Formula  System  Method  Remark  Net s spin on the atom (in its PAW sphere) [electrons]  Net p spin on the atom (in its PAW sphere) [electrons]  Net d spin on the atom (in its PAW sphere) [electrons]
amorphous indium gallium oxide with an atomic In:Ga ratio of 1:5  In atom (neighbours O at 2.08, 2.10, 2.27 and 2.46 Å; H at 2.19 Å; nearest metal Ga at 2.67 Å; 1.89 Å from the defect) at an O vacancy holding one H (charge 0; as H on metal; the missing O was bonded to 1 In and 2 Ga; nearest metals In at 1.9 Å, Ga at 2.0 Å, Ga at 2.3 Å, Ga at 3.2 Å and Ga at 3.6 Å)  DFT (r2SCAN)  a learned potential made the glass; this form is never the stable one in HSE06  0.080  0.063  0.012